First-principles data

| crystal | system | method | remark | result |
|---|---|---|---|---|
| substrate-free Hf₀.₅Zr₀.₅O₂ film with a thickness of 6 cation layers, cut parallel to the (101) plane of the polar Pca21 crystal | adsorbate-free, polar along c, Hf and Zr ordered in alternate layers | r²SCAN+rVV10 | not checked against measurements; the k-mesh can miss a band edge | Eea relative to the bulk conduction-band edge (positively polarised face) 2.05 eV; electron affinity (EA) based on the bulk conduction band edge, on the face with negative polarisation charge 2.96 eV |
| T-phase (P42/nmc) ZrO₂ (110) film with 6 layers of metal ions and vacuum on both sides | Miller indices refer to a 3.6 × 3.6 × 5.2 Å cell, 1 O per 26 Å² cell on each surface replaced by 2 F each | r²SCAN+rVV10 | not checked against measurements; it may have no barrier to the lower form; only metastable; the k-mesh can miss a band edge | electron affinity Eea of the termination with the higher vacuum energy, using the bulk conduction band edge 3.96 eV; EA (bulk band edge, lower-vacuum-level surface) 3.90 eV |
| substrate-free HfO₂ film with a thickness of 5 cation layers, cut parallel to the (111) plane of the polar Pca21 crystal | biaxially strained by -1.5%, positive and negative faces capped with OH⁻ and H⁺ respectively, 1 of each per 44 Å² cell, polar axis [001] | one-shot HSE06 on r²SCAN+rVV10 orbitals and geometries | not checked against measurements; sensitive to the arrangement of H; the k-mesh can miss a band edge | Eea relative to the bulk conduction-band edge (positively polarised face) 1.46 eV; electron affinity (EA) based on the bulk conduction band edge, on the face with negative polarisation charge 1.15 eV |